Simulation summary

[r2SCAN+rVV10] amorphous-like RuO2 layer on Ru(0001) with 3.8 surface OH per nm² (modelling Ru's native oxide), reaction CoCp2 → C10H9Co* + H* (by C-H scission, and then H2O leaves to the gas, taking the surface's OH with it; CoCp2 = bis(cyclopentadienyl)cobalt), in-plane cell area 1.57 nm² (remark: not checked against measurements; one patch of a glass that a learned potential made): reaction energy (from the separated reactants to the adsorbed products) = -1.54 eV, reaction energy (from the separated reactants to the separated products) = -1.26 eV, desorption energy of the gaseous product = 0.28 eV
[RPBE//r2SCAN+rVV10] TiN(111) fully covered by NH groups sitting where the next N atoms would be, reaction N-H* + Hf(OtBu)4 → N-Hf(OtBu)3* + tBuOH (Hf(OtBu)4 = tetrakis(tert-butoxo)hafnium), in-plane cell area 1.47 nm² (remark: not checked against measurements): reaction energy (from the separated reactants to the separated products) = 1.85 eV